DFT results

Bi<sub>2</sub>Ca<sub>7</sub>S<sub>10</sub> (space group P1, #1), neutral point defect V<sub>S</sub> by r2SCAN meta-GGA => change of the net moment by a vacancy 0.00 μB
BiBaTlTeO<sub>6</sub> (112) surface (space group P4/nmm, #129) by r²SCAN+rVV10 => surface energy 0.84 J/m2
TaMo2O6 (space group P42/mnm) by r2SCAN meta-GGA => density 7.50 g/cm³, energy above competing phases 56 meV/atom, cohesive energy 6.41 eV/atom
Re<sub>2</sub>WNiZn<sub>2</sub>O<sub>14</sub> (space group P-31c, #163) by r²SCAN+rVV10 => formation energy -1.69 eV/atom
NaOH·H<sub>2</sub>O (space group P-1, #2) by r²SCAN+rVV10 => density 1.94 g/cm³, energy above competing phases -15 meV/atom, cohesive energy 3.61 eV/atom [observed: NaOH(H2O)1 (orthorhombic, Pbca): density 1.72 g/cm³]
In<sub>2</sub>TlKSe<sub>4</sub> (space group P4/mcc, #124) by r²SCAN+rVV10 => formation energy -0.89 eV/atom
IrTiLa<sub>2</sub>O<sub>6</sub> (100) surface (space group P2<sub>1</sub>/c, #14) by r2SCAN meta-GGA => surface energy 0.74 J/m2
Zn<sub>2</sub>MgAs<sub>2</sub> (space group P-3m1, #164) by G0W0 from r²SCAN (with r²SCAN's spin-orbit coupling added) => calculated least direct gap by G0W0 with spin-orbit coupling 1.61 eV, calculated excess of the least direct gap over the band gap by G0W0 with spin-orbit coupling 0.82 eV
Pt<sub>8</sub>Ir<sub>4</sub>Th (space group I4/mmm, #139) by r2SCAN meta-GGA => magnetic moment 0.00 μB/atom
Zr<sub>2</sub>N<sub>2</sub>Po (space group P2<sub>1</sub>/m, #11), elements: metals by r²SCAN+rVV10 (remark: another defect is cheaper) => energy of the cheapest swap of two unlike atoms 9.61 eV
BeIr (space group Pm-3m, #221) by r2SCAN meta-GGA => magnetic moment 0.00 μB/atom
Cd2Si2AsP3 (space group C2) by r2SCAN meta-GGA => electronic permittivity by r2SCAN 10.01